DFT results

crystal; functional; remark; result
Os(0001) coating on ZrO2-terminated cubic perovskite-type BaZrO3(001); r2SCAN+rVV10; this method failed a lab check: a work of adhesion's change between two substrates; "interfacial work of separation 1.27 J/m^2; work of adhesion (limited to the metal's work of cohesion) 1.27 J/m^2; θc 131 deg"
P63/mcm Ta5N6(10-10) on Pnma Sr3SiO(010); r2SCAN+rVV10; this method failed a lab check: work of separation; interfacial work of separation 2.57 J/m^2